Simulation summary

With r²SCAN+rVV10, we obtain for AgNa2PaTe4 (space group P2/m, #10) an energy separation between the two highest valence bands of 0.23 eV.
Calculations on RbSb3Se5 (space group Pnma, #62) with r²SCAN+rVV10 yield an energy separation between the two highest valence bands of 0.00 eV.
With r2SCAN, we obtain for As2CaO8Zr (space group C2/m, #12) an energy separation between the two highest valence bands of 0.47 eV.
Calculations on thulium vanadate (TmVO4) (space group I41/amd, #141) with r2SCAN yield an energy separation between the two highest valence bands of 0.09 eV.
Calculations on DyO2PmSe (space group P21/m, #11) with r2SCAN yield an energy separation between the two highest valence bands of 0.10 eV.
With r2SCAN, we obtain for O12P4Ti (space group C2/c, #15) an energy separation between the two highest valence bands of 0.02 eV.
With r2SCAN, we obtain for Bi2Cu2O4S2Zr (space group I4/mmm, #139) an energy separation between the two highest valence bands of 0.44 eV.
Calculations on Ge6N8Ra (space group Imm2, #44) with r2SCAN yield an energy separation between the two highest valence bands of 0.15 eV.
Calculations on C8H15Cl3HgN2 (space group Cc, #9) with r²SCAN+rVV10 yield an energy separation between the two highest valence bands of 0.13 eV.
With r²SCAN+rVV10, we obtain for KScGeBr6 (space group P-31c) an energy separation between the two highest valence bands of 0.00 eV.
With r2SCAN, we obtain for BLiN2Na2 (space group C2/m, #12) an energy separation between the two highest valence bands of 0.03 eV.
Calculations on Li4P4Sr3 (space group Immm, #71) with r2SCAN yield an energy separation between the two highest valence bands of 0.14 eV.
With r²SCAN+rVV10, we obtain for Br2Cs3I (space group P-3m1, #164) an energy separation between the two highest valence bands of 0.00 eV.
With r2SCAN, we obtain for SnSiO3 (space group P2/c) an energy separation between the two highest valence bands of 0.00 eV.
Calculations on O8RbRhS2 (space group C2/m, #12) with r2SCAN yield an energy separation between the two highest valence bands of 0.23 eV.
Calculations on CaSiSr (space group P4/nmm, #129) with r2SCAN yield an energy separation between the two highest valence bands of 0.00 eV.